{"formula": "monoclinic HfO2", "sg": "P21/c", "case": "N on O's site next to interstitial Cu, charge +1, spin 1/2, on the O site with 3 Hf at a mean 2.08 Å, about C1 symmetry, nucleus: Hf with 6 O at 2.03 to 2.31 Å and 1 N at 2.09 Å, 3.19 Å from the atom with the most spin", "xc": "HSE06 hybrid DFT", "remark": "hardly checked against measurements for such a metal; the isotropic part lacks core polarization", "principal ¹⁷⁷Hf hyperfine value (smallest in size) [MHz]": -4.60, "principal ¹⁷⁷Hf hyperfine value (middle in size) [MHz]": -5.41, "principal ¹⁷⁷Hf hyperfine value (largest in size) [MHz]": -5.68}